Calculated properties

compound  space group  method  result
NiPdZn2As2  P-4m2  r²SCAN  volume 16.1 Å3/atom
Be$_4$SSe$_3$  I4mm  HSE06+D3  ρ 3.505 g/cm^3; average nearest-neighbour interatomic distance 2.163 Å; length of lattice vector a 5.039 Å; length of lattice vector c 11.38 Å; mean interatomic distance between selenium and its 4 nearest neighbouring atoms 2.240 Å; mean interatomic distance between sulfur and its 4 nearest neighbouring atoms 2.117 Å